DFT results

Calculations on manganese on the gallium site adjacent to zinc on the gallium site (Mn_Ga–Zn_Ga) in GaN (charge +1, spin 1, about Cs symmetry, nucleus: Ga with 4 N at 1.92 to 2.02 Å, 3.19 Å from the atom with the most spin, mean of 2 alike) with DD-PBE0 on HSE06 geometries (remark: the isotropic part lacks core polarization) yield an isotropic ⁶⁹Ga hyperfine coupling a of 26.5 MHz and an axial ⁶⁹Ga hyperfine coupling b (A∥ = a + 2b) of 2.18 MHz.